Computed values

Formula; Symmetry; System; Theory; Remark; Result
a-InGaZnO4; -; "O atom (bonded to 1 In, 1 Ga and 1 Zn; 3.04 Å from the defect) at an O vacancy holding two H (charge 0; as two H on metals; the missing O was bonded to 1 In, 1 Ga and 1 Zn; nearest metals Ga at 1.9 Å, Zn at 2.3 Å, In at 2.5 Å, Ga at 2.8 Å and Ga at 3.1 Å)"; LAK on r2SCAN geometries; "such values missed their lab check; a learned potential made the glass; includes a lasting rearrangement of the glass"; quadrupole coupling C_Q of ¹⁷O 4.86 MHz
diamond-cubic Ge; Fd-3m; N on Ge's site next to interstitial O, at the measured lattice, charge -1; r2SCAN; -; "Bader charge of Ge (one atom 1.2 Å from the defect's centre) 1.07 e; Bader charge of Ge (one atom 2.2 Å from the defect's centre) 0.55 e; Bader charge of Ge (one atom 2.9 Å from the defect's centre) 0.06 e; Bader charge of Ge (one atom 3.1 Å from the defect's centre) -0.04 e; Bader charge of Ge (mean over 2 atoms 3.2 Å from the defect's centre) 0.53 e; Bader charge of Ge (one atom 3.4 Å from the defect's centre) 0.04 e"
4H-SiC; -; ruthenium at an interstitial site (Ru_{i}), in its lowest form at each charge; r2SCAN; not checked against measurements; "relaxation volume (charge +2, Fermi level at the valence band top) 11.8 Å³; relaxation volume (charge +2, Fermi level at the conduction band bottom) 12.5 Å³; slope of the formation energy with tensile biaxial strain in the (001) plane (charge +2, Fermi level at the valence band top) -426 meV/%; slope of the formation energy with tensile strain under uniaxial stress along [100] (charge +2, Fermi level at the valence band top) -170 meV/%"
rutile (TiO2); -; oxygen-site vacancy (V_{O}), charge +1, spin 1/2, about Cs symmetry, nucleus: O with 3 Ti at 1.87 to 2.00 Å, 2.0 Å from the atom with the most spin; HSE06; "the defect's images may have set the spin's place; its structure isn't quite that of the measured centre"; "principal ¹⁷O hyperfine value (smallest in size) 0.48 MHz; principal ¹⁷O hyperfine value (middle in size) 8.92 MHz; principal ¹⁷O hyperfine value (largest in size) 11.9 MHz; core-polarization part of the isotropic ¹⁷O hyperfine coupling -1.58 MHz"
CH3NHCH adsorbed on Ni-terminated δ-Ni2Si(100) (axes b < a < c); -; -; rev-vdW-DF2; -; "net Bader charge on the adsorbate -0.54 e; work function change on adsorption (one adsorbate per 1.05 nm²) -0.97 eV; highest harmonic wavenumber of the adsorbate 3213 cm-1"
amorphous In-Ga-O with In:Ga = 3:1; -; O atom (bonded to 3 In and 1 Ga at 2.09 to 2.38 Å), defect-free, quenched sample 4; r2SCAN; "such values missed their lab check; a learned potential made the glass; the sign means little, as η is near 1"; "quadrupole coupling C_Q of ¹⁷O 2.44 MHz; field-gradient asymmetry η 0.93"
hcp Co; P63/mmc; vacancy of Co, in the lowest form on its migration path; RPBE; this method missed its lab check; "lowest principal value of the elastic dipole (positive if it expands the crystal) -4.1 eV; middle principal value of the elastic dipole (positive if it expands the crystal) -4.1 eV; highest principal value of the elastic dipole (positive if it expands the crystal) -3.1 eV"
m-Hf0.5Zr0.5O2 (001) slab in vacuum (P21/c, 12 cation layers); -; Hf and Zr in alternate planes, bare; PBEsol on r2SCAN+rVV10 geometries; not checked against measurements; "surface energy (mean of both faces) 1.62 J/m²; energy relative to the bulk monoclinic (P21/c) phase 224.7 meV per cation; energy of the crystal that it was cut from relative to the bulk monoclinic (P21/c) phase 0.1 meV per cation; magnitude of the difference between its faces' vacuum levels 0.27 eV"
bare GaAs (110) substrate; -; "surface Ga atom (bonded to 3 As, and to O of the adsorbate; 0.5 Å below the adsorbate-free surface's top heavy atom; one of 2 alike) beside the adsorbed product of the step MoO2Cl2 → MoO2Cl* + Cl*, coverage 0.74 per nm²"; PBEsol ΔSCF on r2SCAN+rVV10 geometries; "its lab check passed, but had no case like this; its calibration, in a metal, may not carry over; the product may have lower forms"; core-level Ga 2p3/2 binding energy (from the vacuum level of the adsorbate-free surface, calibrated to one measured line) 1121.71 eV
adsorbate-free Ir (111) facet; -; "Si atom (in SiH; bonded to H, and to 3 Ir of the surface; one of 2 alike) of reacted Si2H6 (split into H2Si2 (on Ir) and 4 × H (on Ir)), coverage 0.98 per nm²"; PBEsol ΔSCF on r2SCAN+rVV10 geometries; "its lab check passed, but had no case like this; other products may be lower"; core-level Si 2p3/2 binding energy (from the Fermi level, calibrated to one measured line) 99.91 eV
polar orthorhombic (Pca21) Hf0.5Zr0.5O2 with La on 6.25% of the cation sites and compensating vacancies on 1.56% of the O sites; -; (111) film at -3% biaxial strain, one quasi-random Hf15Zr15La2O63 cell, uniform polarization reversal with oxygen crossing the cation planes, through Pbcm; LDA; not checked against measurements; "switching barrier 109.5 meV per formula unit; energy of the reversed state relative to the start, with the dopants left in place 14.0 meV per formula unit; spontaneous polarization (half the charge switched along c) 63.5 μC/cm²"
bare Mo(110); -; "reaction Hf(NMe2)4 → C8H23HfN4* + H* (by C-H scission; Hf(NMe2)4 = tetrakis(dimethylamido)hafnium) at a full inhibitor layer of butanethiol (bound by BuSH → C4H9S* + ½ H2; 5.9 per nm²), less one molecule per cell,, 1.54 nm² cell"; optB88-vdW//r2SCAN+rVV10; "not checked against measurements; a higher saddle may lie on the way; an unconfirmed saddle"; "transition-state energy (relative to the separated reactants) 1.76 eV; activation barrier (from the adsorbed state) 2.56 eV; shift of the transition-state energy by the inhibitor (inhibited less uninhibited surface, each at its best site) 4.53 eV"
H/Si(100)-(2×1) at one H per dimer atom; -; reaction SnCl4 → SnCl3* + Cl* (opening one of the surface's Si-Si bonds), 1.18 nm² cell, gas at 10 Pa; transition-state theory on ωB97M-V//r2SCAN+rVV10; "r2SCAN+rVV10 missed its lab check on sticking probabilities; other bonds change too; with estimated vibrations"; log10 of the rate constant of the reaction from the adsorbed state in s⁻¹ (250 °C) -1.7
a-In2O3; -; O atom (bonded to 3 In at 2.04 to 2.06 Å), defect-free, quenched sample 2; r2SCAN; "such values missed their lab check; a learned potential made the glass"; "quadrupole coupling C_Q of ¹⁷O 5.42 MHz; field-gradient asymmetry η 0.35"
Ta(NH)Br4 adsorbed on N-terminated ε-TaN(10-11); -; -; optB88-vdW//rev-vdW-DF2; the same calculation in rev-vdW-DF2 missed its lab check; formation energy (against Ta(s), HBr(g), NH3(g) and H2(g)) -9.30 eV
bare Al(111); -; recoil ejection of Al from the surface, kick 50° from the outward normal at a random open azimuth to the Al atom, which has 9 Al-Al bonds to the surface and is outermost, 0.83 nm² cell at 0 K; r2SCAN+rVV10 on r2SCAN geometries; the same calculation in r2SCAN missed its lab check on differences between elements' cohesive energies; frozen-atom removal energy (to take neutral Al far away with every atom frozen) 4.36 eV